Formula	Space group	Case	Method	Remark	Smallest-magnitude principal component of A(⁸⁹Y) [MHz]	Intermediate-magnitude principal component of A(⁸⁹Y) [MHz]	Largest-magnitude principal value of the ⁸⁹Y hyperfine tensor [MHz]
zircon-type HfSiO4	-	Si-on-Hf antisite defect adjacent to Y incorporated on the Hf sublattice, charge 0, spin 1/2, about Cs symmetry, nucleus: Y with 8 O at 2.20 to 2.50 Å, part of the defect, 2.5 Å from the atom with the most spin	HSE06	a lower, rearranged state exists; the isotropic part lacks core polarization	2.67	2.84	2.91
monoclinic ZrO2	P21/c	Y on Zr's site next to a vacancy of O, charge 0, spin 1/2, on the O site with 3 Zr at a mean 2.09 Å, about C1 symmetry, nucleus: Y with 6 O at 2.16 to 2.29 Å, part of the defect, 4.08 Å from the atom with the most spin	HSE06	hardly checked against measurements for such a metal; the isotropic part lacks core polarization	-33.2	-34.2	-45.5
m-HfO2	-	N incorporated on the O sublattice adjacent to Y incorporated on the Hf sublattice, charge +3, spin 1/2, on the O site with 3 Hf at a mean 2.08 Å, about C1 symmetry, nucleus: Y with 6 O at 2.11 to 2.30 Å and 1 N at 2.95 Å, part of the defect, 2.95 Å from the atom with the most spin	HSE06	the isotropic part lacks core polarization	0.57	0.91	0.99